Calculated properties

Calculations on the band of the Si-N stretch of NH2 bonded to Si (mixed with the motion of the slab's own bonds; the higher in wavenumber of 2 such; 2 modes per cell) at the reacting site before the step N-H* + N-Hf(NH2)3* → (N)2Hf(NH2)2* + NH3 (earlier: HfCl4 binds at N-H and loses Cl as HCl, then NH3 replaces the grafted group's Cl with NH2, releasing HCl (three times)) on β-Si₃N₄(0001) (NH₂: 6.0 nm⁻², NH: 6.0 nm⁻²) (1.5 nm² surface cell) with r²SCAN+rVV10 yield a mean bond length ⟨r⟩ of the stretching bonds of 1.719 Å and a longitudinal Cartesian force constant between the bonded atoms of 20.7 eV/Å². Calculations on the band of the Hf-O stretch of O bonded to Hf and Zn (mixed with the motion of the slab's own bonds; one mode per cell) at the reacting site after the step Zn-O-H* + Hf(NMe2)4 → Zn-O-Hf(NMe2)3* + HNMe2 (earlier: ZnMe2 binds at O-H and loses Me as CH4, then H2O replaces the grafted group's Me with OH, releasing CH4) on α-cristobalite SiO₂(101) surface with 4.9 single silanol groups per nm² (1.6 nm² surface cell) with rev-vdW-DF2 (remark: the product may have lower forms) yield a mean bond length ⟨r⟩ of the stretching bonds of 1.907 Å. With r²SCAN+rVV10, we obtain for the band of the C-H stretch of CH3 bonded to C (the lower in wavenumber of 2 such; 2 modes per cell) at the reacting site after the step SiH3(NiPr2) → SiH3* + NiPr2* on pristine Ru(0001) (1.0 nm² surface cell) (remark: the product may have lower forms) a mean bond length ⟨r⟩ of the stretching bonds of 1.105 Å and a longitudinal Cartesian force constant between the bonded atoms of 26.2 eV/Å². With PBEsol, we obtain for the band of the C-H stretch of CH3 bonded to N (the lower in wavenumber of 2 such; 2 modes per cell) at the reacting site before the step NMe2* → MeN=CH2* + H* (earlier: NMe2 is adsorbed alone) on bare Mo(110) (1.1 nm² cell) a mean bond length ⟨r⟩ of the stretching bonds of 1.121 Å. Calculations on the band of the Si-Cl stretch of Cl bonded to Si (one mode per cell) at the reacting site before the step Cl* + H* → HCl(g) (with one atom from each of two neighbouring top atoms that aren't dimerised (SiH-Cl and SiH-H); each site atom also has an outer H) on otherwise H-covered Si(001)-2×1 (2.4 nm² cell) with rev-vdW-DF2 yield a mean bond length ⟨r⟩ of the stretching bonds of 2.090 Å. Calculations on the band of the O-H stretch of hydrogen-bonded OH bonded to Si (11 modes per cell) at the reacting site before the step O-H* + HfCl4 → O-HfCl3* + HCl on 4H-SiC(0001) surface with each topmost Si atom terminated by one OH group (1.0 nm² surface cell) with PBEsol (remark: an idealized termination) yield a mean bond length ⟨r⟩ of the stretching bonds of 0.986 Å. With r²SCAN+rVV10, we obtain for the band of the In-O stretch of O bonded to Al, Ga and In (mixed with the bend of OH bonded to Al and In; one mode per cell) at the reacting site before the step O-H* + O-AlMe2* → (O)2AlMe* + CH4 (earlier: AlMe3 monomer binds at O-H and loses Me as CH4) on a-InGaZnO₄ surface at a coverage of 6.9 OH/nm² (1.2 nm² surface cell) (remark: one small patch, and a learned potential made the glass) a mean bond length ⟨r⟩ of the stretching bonds of 2.122 Å. Calculations on the band of the symmetric C-H stretch of CH3 bonded to N (the lower in wavenumber of 2 such; 2 modes per cell) at the reacting site after the step SiMe2(NMe2)2 → SiMe2(NMe2)* + NMe2* on adsorbate-free (-111) face of monoclinic-phase HfO₂ (1.3 nm² surface cell) with PBEsol (remark: the product may have lower forms) yield a mean bond length ⟨r⟩ of the stretching bonds of 1.115 Å. Calculations on the band of the symmetric Ru-C stretch of C bonded to O and Ru (mixed with the skeletal bend at C bonded to O and Ru; one mode per cell) at the reacting site after the step Ru(chd)(CO)3 → Ru(chd)(CO)2* + CO (chd = 1,3-cyclohexadiene) on hydroxyl-terminated α-Al₂O₃(0001) (15.3 μ-OH/nm²) (1.4 nm² surface cell) with rev-vdW-DF2 (remark: the product may have lower forms) yield a mean bond length ⟨r⟩ of the stretching bonds of 1.883 Å. With r²SCAN+rVV10, we obtain for the band of the antisymmetric B-H stretch of BH2 bonded to Ge (one mode per cell) at the reacting site after the step BH3(g) → BH2* + H* (at two bonded surface atoms (bare Ge and bare Ge)) on otherwise H-passivated (110) surface of Ge (1.4 nm² surface cell) (remark: the product may have lower forms) a mean bond length ⟨r⟩ of the stretching bonds of 1.191 Å and a longitudinal Cartesian force constant between the bonded atoms of 22.5 eV/Å².